Calculations on hexagonal SnSSe (space group P6_3mc) with rVV10 (remark: without LO-TO splitting) yield a highest zone-center phonon frequency of 294 cm-1.
Calculations on rhombohedral BaSrLaRuO6 (space group R3) (+1.5% [11-20] uniaxial strain) with r2SCAN (remark: not the ground state; without LO-TO splitting) yield a highest zone-center phonon frequency of 724 cm-1.
Calculations on tetragonal PtCo3Al4 intermetallic (space group P4/mmm) with PBEsol (remark: without LO-TO splitting) yield a highest zone-center phonon frequency of 406 cm-1.
Calculations on hexagonal yttrium niobium nitride YNbN2 (space group P6_3/mmc) (+1.5% (0001) biaxial strain) with PET-OMAD-S (machine-learned potential) (remark: without LO-TO splitting) yield a highest zone-center phonon frequency of 620 cm-1.
With GFN1-xTB (tight binding), we obtain for tetragonal Al5PAs4 (space group I-4m2) (remark: without LO-TO splitting) a highest zone-center phonon frequency of 411 cm-1.
With PET-OMAD-S (machine-learned potential), we obtain for tetragonal ZrTi2Ru3 intermetallic (space group P4/mmm) (remark: without LO-TO splitting) a highest zone-center phonon frequency of 351 cm-1.
With PET-OMat-S+D3(BJ) (machine-learned potential), we obtain for Sc2YAl2N5 (space group R3m) (+1.5% biaxial strain in the (0001) plane) (remark: without LO-TO splitting) a highest zone-center phonon frequency of 686 cm-1.
Calculations on C15b Laves phase MgCu4Sn (-2% (001) biaxial strain) with r2SCAN (remark: without LO-TO splitting) yield a highest zone-center phonon frequency of 328 cm-1.
Calculations on tetragonal tantalum vanadium palladium silicide TaVPd2Si4 (space group P4/mmm) with N12 (remark: without LO-TO splitting) yield a highest zone-center phonon frequency of 340 cm-1.
With PBEsol, we obtain for cubic KAgGeCl6 (space group F-43m) (remark: without LO-TO splitting) a highest zone-center phonon frequency of 332 cm-1.
Calculations on Nb4Mo (space group I4/m) with HSEsol (remark: without LO-TO splitting) yield a highest zone-center phonon frequency of 230 cm-1.
Calculations on rhombohedral Ba2CoGa intermetallic (space group R3m) (uniaxially strained by +1% along [11-20], zero transverse strain) with r2SCAN (remark: without LO-TO splitting) yield a highest zone-center phonon frequency of 181 cm-1.
Calculations on rhombohedral Ti2Mn2Ru intermetallic (space group R-3m) with PBEsol (remark: without LO-TO splitting) yield a highest zone-center phonon frequency of 303 cm-1.
With PET-OMAD-S (machine-learned potential), we obtain for tetragonal GaAl2P2As (space group I-4m2) (remark: without LO-TO splitting) a highest zone-center phonon frequency of 430 cm-1.
With optPBE-vdW, we obtain for cubic MgHfPtZn intermetallic (space group F-43m) (remark: without LO-TO splitting) a highest zone-center phonon frequency of 256 cm-1.
Calculations on orthorhombic CsHO (space group Cmc2_1) (-3% (001) biaxial strain) with LDA (remark: without LO-TO splitting) yield a highest zone-center phonon frequency of 2908 cm-1.